tetragonal K2Ni2O3 [I4/mmm, tetragonal] by r²SCAN -> volume 21.5 Å³ per atom